* orthorhombic AgNi<sub>2</sub>Au<sub>2</sub>Sn in Imm2, no. 44: DFT (r2SCAN) (remark: doubtful: the cell and its end members may not have kept one structure) energy relative to the composition-weighted average of AgNi<sub>4</sub>Sn and AgAu<sub>4</sub>Sn in their F-43m forms 38.29 meV per atom
* AgNiAu3Sn in R3m: hybrid DFT (HSE06) (remark: doubtful: the cell and its end members may not have kept one structure) energy relative to the composition-weighted average of AgNi<sub>4</sub>Sn and AgAu<sub>4</sub>Sn in their F-43m forms 27.58 meV per atom